Crystal	Space group	Case	Theory	Remark	Result
BeCdSn2P4	I-4	(101) surface	r2SCAN	may be polar	surface energy σ 0.90 J m-2
BiGaO3	Pcca	-	r2SCAN's bands fitted to HSE06's (with spin-orbit coupling)	-	band-gap energy of the bands employed, from HSE06 with spin-orbit coupling (SOC) 2.96 eV
Sc2SiS	R-3m	temperature: 300	HSE06	-	four-phonon scattering rate normalized to the total rate for heat-carrying phonons at 300 K (BTE at the HSE06 level) 9.0 %; phonon mean-free-path at a normalised accumulated thermal conductivity of 0.5 at 300 K (Peierls–Boltzmann equation, HSE06) 22.8 nm
InGeTe3	R-3	temperature: 390, grain: 20	r2SCAN+rVV10	-	phonon thermal conductivity along the c axis at 390 K from r2SCAN Boltzmann transport calculations 0.56 W/(m·K)
La3Te2S	P-3m1	-	r2SCAN+rVV10	-	rigidity modulus 31 GPa; elastic modulus 80 GPa
SnTi3	Pm-3n	-	r2SCAN	-	largest site-resolved magnetic moment 0.84 μ_B; spontaneous magnetization 0.56 T; absolute DOS spin polarization at EF 2 %; magnetic energy difference ΔE = E_other − EFM (lowest-energy other order) 19 meV per magnetic atom
CuGaSnSe4	I-4	-	an optimally tuned hybrid (PBE-based)	-	tuned short-range Hartree–Fock exchange fraction 29.2 %; WF spread Ω for the orbital used to tune the hybrid 2.50 Å²
Ca3Si9B36C	R3m	-	r2SCAN	-	hydrostatic piezoelectric coefficient dh 0.0 pC/N; lowest principal piezoelectric d coefficient (E ∥ polar axis) 0.0 pC/N; maximum shear piezoelectric coefficient 0.1 pC/N; max. thickness-shear k² 0.0 %